r²SCAN+rVV10 predicts that the (0001) surface of Cu$_3$In$_2$ (#164) (10.8 Å film) (remark: doubtful) has an electronic DOS in a window of about ±0.2 eV centered on the Fermi energy of 0.431 states/eV per atom.